Simulation summary

Compound	System	Method	Remark	Result
O interstitial in amorphous In-Ga-Zn-O (In:Ga:Zn = 1:2:1)	at a site where it rests at charge 0 as a peroxide ion, with O bonded to Ga at 1.91 Å, Ga at 2.11 Å, and O bonded to Ga at 1.95 Å, Zn at 2.03 Å, Fermi level at the conduction band minimum, against ½O2	r2SCAN	a learned potential made the glass; not checked against measurements, and a related check on crystals missed; one site in one model; includes a lasting rearrangement of the glass	defect formation energy E^f[X^q] for q = -2 -0.97 eV
bare Ru(0001)	tricarbonyl(trimethylenemethane)ruthenium adsorbed on a full inhibitor layer of (dimethylamino)trimethylsilane (bound by SiMe3(NMe2) → SiC5H14N* + ½ H2; 1.9 per nm²), less one molecule per cell,, 1.57 nm² cell	transition-state theory on optB88-vdW//r²SCAN+rVV10	not checked against measurements; with estimated vibrations	activation energy for molecular desorption from the Arrhenius equation at 250 °C 3.22 eV; log10 of the molecular desorption rate constant in s⁻¹ at 150 °C -20.2; log10 of the molecular desorption rate constant in s⁻¹ at 250 °C -12.8; log10 of the molecular desorption rate constant in s⁻¹ at 350 °C -7.8